1. Y2Ir9B6 [P6/mmm]: r²SCAN average partial charge on yttrium by Bader partitioning 1.90 e, average partial charge on iridium by Bader partitioning -0.50 e, average partial charge on boron by Bader partitioning 0.11 e
2. Ti3Mn8In [Cm]: r²SCAN (remark: metallic, and in good metals electrons carry most of the heat) Pugh's ratio B/G 0.97, longitudinal elastic wave velocity (v_l) 5.14 km s⁻¹, transverse sound velocity 3.39 km s⁻¹, average sound velocity 3.71 km s⁻¹, Debye temp. 450 K, κ_min 1.1 W/m-K
3. Y3Mg2AgAu2In [Amm2]: r²SCAN CIELAB lightness L* 81, color coordinate a* -1, b* (CIELAB color) 5, C* 5
4. Ruddlesden-Popper Sr4Fe3O10: HSE computed energy gap for one spin direction 1.82 eV